Simulation summary

formula & space group & case & theory & remark & result \\
\hline
rhombohedral ScRu2CoGa4 & R-3m, rhombohedral & (11-20) face, 10.6 Å film & PBEsol & - & density of states within about 0.2 eV of the Fermi energy 0.592 states/eV per atom \\
tetragonal ZrPt5Zn4 & P4/mmm, tetragonal & (110) face, 8.2 Å film & PET-OMAD-S (machine-learned potential) & - & E_surf 1.58 J/m2 \\
Sc4RuAg3 & P4/mmm & - & HSE06 & doubtful: it includes the strain energy of another functional's geometry & formation energy per atom -0.44 eV/atom \\
MoIr7 & Fm-3m & neutral Ir vacancy (next to 10 Ir and 2 Mo), 32-atom cell & rMS-RPBEl & - & density of states within about 0.4 eV of the Fermi energy 0.808 states/eV per atom \\